Calculated properties

With r2SCAN, we obtain for Ba4TiTa3O12 (space group Im-3m) an E_form of -3.24 eV atom⁻¹.
With r2SCAN+rVV10, we obtain for YCuAlP (space group Pmmn) an E_form of -1.01 eV atom⁻¹.